DFT results

With binary-encounter-Bethe (BEB) theory on Hartree-Fock orbitals with an ωB97M-V threshold, we obtain for gaseous SiFClBr2 (name: dibromochlorofluorosilane) (remark: not checked against measurements) an electron-impact ionisation rate coefficient for Maxwellian electrons at kT = 2 eV of 2e-16 m³/s, an electron-impact ionisation rate coefficient for Maxwellian electrons at kT = 3 eV of 2.1e-15 m³/s, an electron-impact ionisation rate coefficient for Maxwellian electrons at kT = 5 eV of 1.6e-14 m³/s and an electron-impact ionisation rate coefficient for Maxwellian electrons at kT = 10 eV of 8.8e-14 m³/s.

With rev-vdW-DF2, we obtain for adsorbed AlH(acac) on the copper (111) surface (acac: acetylacetonate) a shortest Al–Cu bond length between adsorbate and surface of 2.43 angstrom, a shortest H–Cu bond length between adsorbate and surface of 1.71 angstrom, a max. C-C bond length (adsorbate) of 1.49 angstrom, an Al–O bond length in the adsorbate of 1.82 angstrom, a C–O bond length in the adsorbate of 1.30 angstrom and an Al–H bond length in the adsorbate of 1.72 angstrom.

With rev-vdW-DF2//r2SCAN+rVV10, we obtain for the reaction Ga(CH3)3(g) → Ga(CH3)2* + CH3* (dissociative adsorption; Ga(CH3)2 goes to the As atom and CH3 to the Ga atom) at the two atoms of one dimer (bare Ga and bare As) on clean GaAs(001)-c(4×4)α surface (dimer at the centre of its block, simulation cell of 1.28 nm²) (remark: not checked against measurements) an E<sub>ads</sub> before reaction (negative = bound) of -0.47 eV and a reaction energy ΔE, separated reactants → product of -1.14 eV.

With PBEsol on rescaled r2SCAN geometries, we obtain for an interstitial boron atom (B<sub>i</sub>) in Al<sub>3</sub>Ti (space group I4/mmm) (most stable site, B taken from α-rhombohedral B) (remark: not checked against measurements) a dissolution energy neglecting zero-point vibrations of 0.95 eV.

With r²SCAN, we obtain for the Al adatom on an Os<sub>2</sub>Al<sub>3</sub>-type Ru<sub>2</sub>Al<sub>3</sub>(112) surface terminated by both Al and Ru atoms (most stable bulk-truncated termination) (remark: this method missed its lab check on pure metals' adatoms; a lower path may exist; uses lower magnetic states in which it wasn't relaxed; this ideal face wouldn't be stable in equilibrium) a migration energy perpendicular to [-110] of 1.71 eV.

With r2SCAN+rVV10, we obtain for the reaction O-H* + In(NMe2)3 → O-In(NMe2)2* + HNMe2 (first ligand exchange) on hydroxylated bixbyite In<sub>2</sub>O<sub>3</sub>(111) with 3.4 bridging OH/nm² (lateral cell area of 1.78 nm²) (remark: not checked against measurements) an E<sub>ads</sub> before reaction (negative = bound) of -3.31 eV and an energy change from the separated reactants to the separated products, at the energetically preferred site found of -2.28 eV.

With r2SCAN ΔSCF on r2SCAN+rVV10 geometries, we obtain for a Si atom (bonded to 4 O) of intact adsorbed Si(OEt)4 on bare, unpassivated (0001) surface of the α polymorph of Al<sub>2</sub>O<sub>3</sub> (θ = 0.73 nm⁻²) (remark: not checked against measurements) a core-level Si 2p3/2 binding-energy shift (relative to Si bonded to 4 O in gaseous Si(OEt)4) of 0.86 eV, an initial-state part of the Si 2p3/2 shift (relative to Si bonded to 4 O in gaseous Si(OEt)4) of 1.60 eV and a final-state (screening) part of the Si 2p3/2 shift (relative to Si bonded to 4 O in gaseous Si(OEt)4) of -0.74 eV.

Calculations on an O atom (bonded to 1 In, 1 Ga and 2 Zn at 1.86 to 2.24 Å) in amorphous indium gallium zinc oxide with an atomic ratio of In:Ga:Zn = 2:1:3 (quenched structure 2, no defects) with HSE06 on r2SCAN geometries (remark: such values missed their lab check; a learned potential made the glass) yield a ¹⁷O NMR quadrupolar coupling parameter C_Q of -2.55 MHz.

Calculations on a cobalt-for-boron substitution (CoB) in BN (space group F-43m) with DD-RSH-CAM yield a d<sub>NN</sub>(Co–N) at q = +2 of 1.77 angstrom, an off-center distance of the Co dopant, charge state +2 of 0.01 angstrom, a d<sub>NN</sub>(Co–N) at q = +1 of 1.76 angstrom, an off-center distance of the Co dopant, charge state +1 of 0.04 angstrom, a d<sub>NN</sub>(Co–N) at q = 0 of 1.78 angstrom and an off-center distance of the Co dopant, charge state 0 of 0.01 angstrom.

Calculations on the polar Pca2₁ phase of Hf<sub>0.5</sub>Zr<sub>0.5</sub>O<sub>2</sub> with 6.25 cat.% Ge ((111) film, +1% biaxial strain, one Hf<sub>15</sub>Zr<sub>15</sub>Ge<sub>2</sub>O<sub>64</sub> SQS) with r2SCAN+rVV10 yield a Bader charge of Ge (average) of 2.52 e, a Bader charge of Hf (average) of 2.73 e, a Bader charge of Zr (average) of 2.69 e and a Bader charge of O (average) of -1.35 e.

With r²SCAN, we obtain for boron-doped wurtzite GaN (4.17% of cation sites) ((0001) film with ε<sub>xx</sub> = ε<sub>yy</sub> = -1% in the film plane, one Ga<sub>46</sub>B<sub>2</sub>N<sub>48</sub> SQS supercell, all dipoles reversed together via the layered hexagonal structure) (remark: not checked against measurements) a ΔE<sub>sw</sub> (switching barrier) of 566.7 meV per formula unit and a ΔE(reversed − initial), same dopant site occupancy of 0.0 meV per formula unit.

With HSE06-D3//r2SCAN+rVV10, we obtain for SiHCl<sub>3</sub> on the bare surface of amorphous InGaZnO<sub>4</sub> (associative (non-dissociative) adsorption at 0.86 nm⁻²) (remark: not checked against measurements; partly dissociated, with a bond stretched by over 18%; one small patch, and a learned potential made the glass; at best metastable, as a reacted form is lower in r2SCAN+rVV10) an E<sub>slab</sub>+ads − E<sub>slab</sub> − E<sub>ads</sub>,free of -1.46 eV.

With PBE0-D3(BJ)/SMD//B3LYP-D4, we obtain for oxidation by aqueous HO<sub>2</sub>⁻ of the Si–H bond in silicon modeled as a Si(SiH<sub>3</sub>)<sub>2</sub>(OH)–H cluster (stepwise oxidative pathway, 1 M etchant, 3 added explicit waters) (remark: this method missed its lab check) a ΔG of the reactant complex vs. separated reactants (25 °C) of -17.2 kJ mol⁻¹, a Gibbs free energy of the first transition state (Si-O bond formation) relative to the separated reactants at 25 °C of 20.1 kJ mol⁻¹, a ΔG of the adduct intermediate with respect to the separate reactants at 25 °C of 7.8 kJ mol⁻¹, a Gibbs energy at 25 °C of the second activated complex (formation of H–O, scission of Si–H and O–O, transfer of hydrogen) taking the separated reactants as zero of 35.9 kJ mol⁻¹ and a ΔG of the product complex vs. separated reactants (25 °C) of -442.7 kJ mol⁻¹.

Calculations on the reaction MoO2Br2 → MoO2* + Br* + Br* (in which further bonds part too) on clean C54-TiSi<sub>2</sub>(001) (slab cell with a surface area of 1.57 nm²) with optB88-vdW//r2SCAN+rVV10 (remark: r2SCAN+rVV10 missed its lab check on barriers; a lower path may exist; includes a rearrangement of the surface; its electronic state is in doubt; other bonds change too; the slab has a lower form) yield an energy barrier with respect to the adsorbed state of 0.13 eV.

With B3LYP-D4/C-PCM, we obtain for the first transition state in the aqueous oxidation of the Si-Si bond of SiH2(OH)-SiH2CH3 (a cluster model of carbon-doped silicon) by peracetic acid (3 further explicit waters, etchant at 1 mol/L, multistep oxidation; at this point: Si-O forms and 2 H transfers) a length of the Si–Si bond to the leaving group of 2.351 angstrom, a magnitude of the unstable-mode frequency of 526 1/cm, a length of the forming Si–O bond of 2.003 angstrom and an angle between the forming bond and the leaving-group bond of 94 degrees.

With a collision-limit estimate on PBE0-D3(BJ), we obtain for the gas-phase reaction Hf(MeCp)(OMe)3 → Hf(MeCp)(OMe)2 + OMe (remark: not checked against measurements) a maximum possible log10 k∞ at 200 °C, k∞ in s⁻¹ of -29.4, a maximum possible log10 k∞ at 300 °C, k∞ in s⁻¹ of -20.8 and a maximum possible log10 k∞ at 400 °C, k∞ in s⁻¹ of -14.8.

Calculations on an Ga3≡N• dangling bond near the Si<sub>3</sub>N<sub>4</sub>/GaN(1-100) interface (1.0 Å into the GaN from interface 2, total charge 0, reaction: N• + H2 → N-H + H) with r2SCAN+rVV10 (remark: one path at one site in one model; not checked against measurements) yield a final-state energy relative to the isolated neutral dangling bond and gas-phase H<sub>2</sub> of -0.13 eV and a ΔE of reaction, isolated reactants to isolated products of 0.03 eV.

With r2SCAN-D4//ωB97X-D3(BJ), we obtain for gaseous Hf(NMe2)2(OH) (name: bis(dimethylamido)(hydroxo)hafnium) (remark: not checked against measurements) a vertical ionisation energy (VIE) of 5.87 eV, an adiabatic ionization energy (AIE) of 5.59 eV, a VEA of 0.05 eV, an adiabatic electron affinity E<sub>ea</sub> of 0.18 eV and a vertical detachment energy of the anion of 0.43 eV.

Calculations on acac* + CH<sub>3</sub>OH* → Hacac* + CH<sub>3</sub>O* on Rh(111) (Hacac: acetylacetone (enol), acac: acetylacetonate) with harmonic transition-state theory on optB88-vdW//rev-vdW-DF2 (remark: the same calculation in rev-vdW-DF2 missed its lab check on barriers) yield a log10 of the reverse rate coefficient in s⁻¹ per surface site at 300 °C, for unit coverages of the reacting species of 10.6.

With ωB97M-V/C-PCM//B3LYP-D4, we obtain for the oxidative reaction of CH3C(O)OOH with the Ge–Ge linkage of GeH<sub>2</sub>F–GeH<sub>3</sub> (a molecular model of germanium) in aqueous medium (stepwise oxidative pathway, 1 M etchant, 3 added explicit waters) (remark: this method missed its lab check; in ωB97M-V/SMD it lies below a neighboring minimum, so is no barrier from that side) a free energy of TS1 with respect to the isolated reactants at 25 °C (Ge–O formation with 2 H transfers) of 65.0 kJ mol⁻¹.

With B2GP-PLYP-D3(BJ)//ωB97X-D3(BJ), we obtain for the gas-phase dissociation GaMeI → GaMe + I (remark: not checked against measurements) a ΔE<sub>diss</sub>(0 K) of 1.78 eV.

With r2SCAN with a full core hole, we obtain for an O atom (neighbours Ga at 1.88 Å (which has 4 O), Ga at 1.88 Å (4 O), Ga at 1.96 Å (5 O)) in amorphous Ga2O3 (defect-free, quenched sample 2, 1 eV broadening, energy scale calibrated to ZnO's measured peak) (remark: such values missed their lab check; a learned potential made the glass) an onset energy of the oxygen K-edge NEXAFS spectrum at the 0.25 Mb level of 533.08 eV, an intensity-weighted mean energy of the O K-edge absorption (528–548 eV) of 538.77 eV, a X-ray absorption peak energy E<sub>p</sub> (O K edge, 1st of 2 peaks) of 534.6 eV and a photon energy of O K-edge absorption peak 2 of 2 of 538.5 eV.

With r²SCAN, we obtain for F<sub>i</sub> migration in Ni<sub>3</sub>Si (space group Pm-3m) (at the highest-energy saddle point for 3D diffusion, F coordinated by 4 Ni and 2 Si) a lower vibrational energy ħω of F perpendicular to the migration path (host atoms fixed) of 32 meV and an energy ħω of the higher of the two F modes transverse to the diffusion path (frozen lattice) of 67 meV.

With optB88-vdW//rev-vdW-DF2, we obtain for the reaction BHCl* → BCl* + H* on Co(0001) (remark: not checked against measurements) an energy change of the surface reaction, each species adsorbed on its own of -0.24 eV.